Computed values

r²SCAN, against HSE06's band edges gives interstitial N (N_{i}) in kesterite Cu2ZnGeTe4 a depth of the defect's deepest level from the nearer band edge of 0.08 eV.